Simulation summary

## Al2Sc in Fd-3m, no. 227
PBEsol + defect scattering theory results
remark: not checked against measurements
dilute-limit residual resistivity increase per at.% of excess Al, off-stoichiometry accommodated by Al antisites on the Sc sublattice: 18.5 μΩ cm
dilute-limit residual resistivity increase per at.% of excess Sc, off-stoichiometry accommodated by Sc antisites on the Al sublattice: 36.1 μΩ cm